Simulation summary

compound & system & functional & remark & result \\
\hline
Ga substituting for Si near the Si3N4/Al0.25Ga0.75N interfaces on both polar faces & 0.8 Å into the amorphous Si3N4 from interface 2, the N face, (000-1), of Al0.25Ga0.75N against Si3N4, at a site bonded to 4 N & HSE06 hybrid DFT & one site in one model; this method missed its lab check & isotropic hyperfine coupling constant A_iso of the 14N nucleus with the most spin density, charge state 0 35.9 MHz \\
interfacial N dangling bond backed by two Ga and one Al, with F added, in SiO2 on the polar faces of Al0.25Ga0.75N & SiO2/Al0.25Ga0.75N interface 2, nitrogen-polar (000-1) orientation of the Al0.25Ga0.75N, 1.1 Å into the Al0.25Ga0.75N & HSE06 hybrid DFT & one site in one model; the passivant doesn't stay bonded at the defect; the defect moves or rebonds away from this site; this method missed its lab check & isotropic hyperfine coupling constant A_iso of the 14N nucleus with the most spin density, charge state -1 32.3 MHz \\
V_O with 2 N substituting for 2 adjacent O, near the amorphous SiO2/amorphous InGaZnO4 interface & at a depth of 6.4 Å in amorphous InGaZnO4 from interface 1 & HSE06 hybrid DFT & one site in one model; the defect moves or rebonds away from this site; this method missed its lab check & isotropic hyperfine coupling constant A_iso of the 14N nucleus with the most spin density, charge state +5 49.0 MHz \\
O vacancy with 2 N in place of 2 O beside it near the interface of orthorhombic HfO2(100) on amorphous SiO2 & within orthorhombic-phase HfO2 at a distance of 0.3 Å from interface 1 & HSE06 hybrid DFT & one site in one model; this method missed its lab check & isotropic hyperfine coupling constant A_iso of the 14N nucleus with the most spin density, charge state +3 41.6 MHz \\
a Ga vacancy with added 3 H near the interface of Al2SiO5 on GaN(0001) & 3.5 Å into the GaN from interface 1, the Ga face, (0001), of GaN against Al2SiO5 & HSE06 hybrid DFT & one site in one model; its depth differs with its charge; this method missed its lab check & isotropic hyperfine coupling constant A_iso of the 14N nucleus with the most spin density, charge state +4 18.4 MHz \\
N on O's site with added H near the interface of amorphous Al2O3 on amorphous InGaZnO4 & 0.6 Å into the amorphous InGaZnO4 from interface 2 & HSE06 hybrid DFT & one site in one model; the passivant doesn't stay bonded at the defect; this method missed its lab check & isotropic hyperfine coupling constant A_iso of the 14N nucleus with the most spin density, charge state +3 38.0 MHz \\